DFT results

Task: estimate the DFT (r2SCAN) result for AlIn2Mg (space group I-4m2, #119).
Answer: hyperbolic window width 0.00 eV and average interband ε₂ between 800 and 2500 nm 76